With MGGAC, we obtain for the (110) surface of PtPdCu2 (space group Fm-3m) (4.2 Å film) a calculated VBM–CBM gap of 0.00 eV.
With HSE06 hybrid DFT, we obtain for Nb₃W₆Ta₂Mo (space group Immm) a calculated VBM–CBM gap of 0.00 eV.